First-principles data

| formula | space group | theory | volume [Å^3/atom] |
|---|---|---|---|
| Mg4Ti5 | I4/mmm, No. 139 | DFT (PBEsol) | 19 |